Computed values

| Compound | Space group | System | Functional | Remark | Quadrupole coupling eQVzz/h of ⁶⁹Ga [MHz] | Net spin on the atom (in its Voronoi cell) [electrons] |
|---|---|---|---|---|---|---|
| wurtzite GaN | P63mc | Be on Ga's site next to a vacancy of N, charge +1, spin 1/2, about C3v symmetry, nucleus: Ga with 3 N at 1.90 to 1.91 Å, with the most spin, mean of 3 alike | r²SCAN on HSE06 geometries | this charge is never the stable one | 74.0 | 0.185 |